Calculated properties

compound	case	functional	remark	initial-state oxygen 1s core-electron binding energy minus its mean value in the film without defects [eV]	initial-state ΔBE(O 1s) vs. the same atom without the defect [eV]
amorphous InGaZnO4	O atom (bonded to 2 In and 2 Ga; 2.99 Å from the defect) at an O vacancy holding two H (charge +2; as one H on metal and a hydroxyl; the missing O was bonded to 2 In, 1 Ga and 1 Zn; nearest metals Ga at 2.0 Å, In at 2.2 Å, Zn at 2.5 Å, In at 2.5 Å and Zn at 3.2 Å)	DFT (r2SCAN)	not checked against measurements; a learned potential made the glass; without the cell's charged background, about 0.2 eV higher per unit of positive charge; with the core hole its sign may differ	0.30	0.14